We ran RPBE at r²SCAN's lattice on substitutional tellurium next to carbon in an interstitial position in elemental silicon-I (C1 geometry, q = +2) and found that its d_min(C–Si) at the defect (64-atom host supercell, 1 k-point) is 1.804 Å.